LAK predicts that trigonal As4AlGaN3P3 in P3m1, no. 156 has an average DOS within approximately ±0.4 eV of the Fermi level of 0.190 states/eV per atom. PBE+D3(BJ) gives hexagonal Cu2Cd5 in P63/mmc, no. 194 (+0.75% strain applied along the [0001] axis) an average DOS within approximately ±0.4 eV of the Fermi level of 0.236 states/eV per atom. GFN1-xTB (tight binding) predicts that MoTiS4 in P-3m1 (+3% biaxial strain in the (0001) plane) (remark: doubtful: it relaxed to a cell whose proportions differ from the given one's by over 8%) has an average DOS within approximately ±0.4 eV of the Fermi level of 0.510 states/eV per atom, a strain energy of 17.02 meV per atom and an average of the two in-plane principal stresses (tension taken as positive) of 4.776 GPa. r2SCAN predicts that Mg2Cu in Fddd has an average DOS within approximately ±0.4 eV of the Fermi level of 0.310 states/eV per atom.